At the r²SCAN+rVV10 level, C12H2AgBr2N4 (space group P-1) shows an electron effective mass at 7° from the normal to the ab plane of 1.1 m_e, an electron effective mass at 16° from the normal to the ac plane of 3.1 m_e and a me* (17° from [100]) of 3.7 m_e.

According to r²SCAN+rVV10, AuBaScSe3 (space group P21/m) has an electron m* (∥ b) of 0.29 m_e, a me* along a of 0.34 m_e and an out-of-plane (⊥ ab) electron effective mass m* of 4.5 m_e.